Task: estimate the r2SCAN shifted to the HSE06 gap result for tremolite Ca₂Mg₅Si₈O₂₂(OH)₂.
Answer: onset of direct absorption at 1 per μm 7.18 eV, calculated onset above band gap 0.31 eV, onset of direct absorption at 10 per μm 8.50 eV, direct absorption at 589 nm 0.00 per μm and efficiency of an ideal solar cell 0.5 μm thick by direct absorption 0.0 %